Compound  Space group  Theory  Remark  Energy of formation [eV/atom]
In$_{2}$WMoO$_{8}$  P$\bar{1}$, No. 2  BLYP  doubtful: it includes the strain energy of another functional's geometry  -1.86
SnSeCNF  Pnma, No. 62  optPBE-vdW  -  -0.62
Pt3B2  R-3c  DFT (PBEsol)  -  -0.24
Ag$_{4}$PtRh$_{4}$Pd$_{3}$  Cm, No. 8  DFT (PBEsol)  -  0.12
ordered Mg$_{0.5}$Hg$_{0.5}$Te  Pmn2$_{1}$, No. 31  hybrid DFT (HSE06)  -  -0.65
AlScAgLiSe$_{4}$  I$\bar{4}$, No. 82  DFT (PBEsol)  -  -0.98
Cd$_{2}$Ge$_{2}$AsP$_{3}$  C2, No. 5  DFT-LDA  -  -0.08
CuAg$_{4}$Li  Amm2, No. 38  PET-MAD-S 1.6 (machine-learned potential)  -  0.01